First-principles data

SnSi4GeC4 (space group #8) was studied in optB88-vdW, where its formation energy equals 0.24 eV per atom. Within PBE+D3(BJ), CdSnSbBi (space group #160) is found to have a density of states within about 0.2 eV of the Fermi level of 0.172 states/eV per atom and a mean Fermi velocity of 4.825 10⁵ m/s. the (11-20) CoFe surface (space group #166) (6.3 Å thick layer) was studied in PBE, where its surface energy equals 2.38 J/m². O substituting for H (O_H) (2-fold site) in K2MgH4 (space group #139) (12.5% O-doped, under +3.6% (001) epitaxial strain) was studied in LDA, where its net spin moment of the cell equals 1 μB and its largest spin moment on one atom equals 0.150 μB. Within PBE, the (001) surface of rock-salt HfC (space group Fm-3m) (9.3 Å film) is found to have a surface energy of 1.76 J/m². In the lab, HfC (phase not stated) shows a mean surface energy of 2.13 J/m² (1723 K, multiphase equilibrium). Sr2Bi2O4BrCl (space group #38) was studied in SevenNet-l3i5 (machine-learned potential), where its highest zone-centre vibration of the computed cell equals 545.9 cm⁻¹ and its energy of mixing from SrBiO2Br and SrBiO2Cl in the Cmcm structure equals 1.407 meV/atom. Within r2SCAN, ordered Si0.5Sn0.375Ge0.125 (space group #221) is found to have a formation energy of 0.49 eV per atom. cubic BaTiO3 (space group Pm-3m) was studied in PBEsol (remark: doubtful), where its hole mass (harmonic mean over directions) equals 1.137 m_e. Within PBE, HfZr2N3 (space group #71) is found to have a density of 9.309 g/cm³, a mean distance to the nearest neighbour of 2.268 Å, a lattice constant a of 3.235 Å, a lattice constant b of 4.572 Å, a lattice constant c of 9.721 Å and a mean distance from Hf to its 6 nearest neighbours of 2.262 Å. A neutral As vacancy (next to 1 Ga and 3 In) in InGaAs2 (space group R3m) (32-atom cell, from the pure elements) was studied in r2SCAN (remark: doubtful: it includes the strain energy of another functional's geometry), where its formation energy equals 2.81 eV. The (110) surface of copper diphosphide (CuP2) (space group #14) (3.5 Å thick layer) was studied in r2SCAN, where its ionization energy equals 4.97 eV. Within revPBE, ordered Al0.75Ga0.25P (space group #215) is found to have a volume of 21.3 Å³ per atom. The (100) surface of Cu3In2AlO6 (space group C2/m) (7.1 Å film) was studied in PBE, where its mean distance to the nearest neighbour equals 1.867 Å, its distance between the film's outermost nuclei equals 6.468 Å and its shortest distance between two atoms equals 1.809 Å. Within r²SCAN+D3(BJ), a sheet of ordered HfS0.5Se1.5 (space group #164) (1L) is found to have a mean distance to the nearest neighbour of 2.611 Å, a height between the outermost atoms of 3.151 Å and a lattice constant a of 7.437 Å. La substituting for Ba (La_Ba) in Ba2HfS4 (space group #139) (x_La = 25%) was studied in PBE, where its lattice constant a equals 4.985 Å, its lattice constant c equals 15.30 Å, its mean distance from the doped site to its 9 nearest neighbours equals 3.223 Å and its change in volume per atom equals -2.767 %. the (110) zinc blende ZnTe surface (10.9 Å thick layer) was studied in PBE, where its mean distance to the nearest neighbour equals 2.630 Å, its distance between the film's outermost nuclei equals 9.095 Å and its shortest distance between two atoms equals 2.606 Å.